Computed values

When MnRuPtPd (space group Pmmm) is calculated with DFT-PBE (remark: not the ground state), the formation enthalpy is 0.0 eV atom⁻¹.

We ran LAK on Sr2HfTaO6 (space group P4/mmm) (remark: doubtful: it includes the strain energy of another functional's geometry) and found that its formation enthalpy is -3.4 eV atom⁻¹.

We ran PET-OMat-S (machine-learned potential) on RhCu (space group Cm) and found that its formation enthalpy is 0.1 eV atom⁻¹.

When Ti₃Ta₂Al₁₁ (space group P4mm) is calculated with DFT-PBE, the formation enthalpy is -0.4 eV atom⁻¹.